Calculated properties

PbVO3 (space group P21/m) was studied in r²SCAN+U, where its bulk modulus equals 52 GPa.
Ni2MnO3 (space group P-3m1) was studied in r²SCAN, where its density equals 6.40 g/cm³, its energy above competing phases equals 54 meV/atom and its cohesive energy equals 4.92 eV/atom.